First-principles data

Tricarbonyl(trimethylenemethane)ruthenium adsorbed on a full inhibitor layer of phenylphosphonic acid (bound by PhPO3H2 → PC6H6O3* + ½ H2; 1.9 per nm²), less one molecule per cell, on clean (0001) surface of ruthenium (1.57 nm² surface unit cell) was studied in r²SCAN+rVV10, where its closest approach of the molecule's C to any surface Ru atom equals 1.96 angstrom, its elevation of the precursor's Ru above the highest non-hydrogen atom of the undisturbed layer equals -1.9 angstrom and its Q_Bader(adsorbate) equals -1.29 e.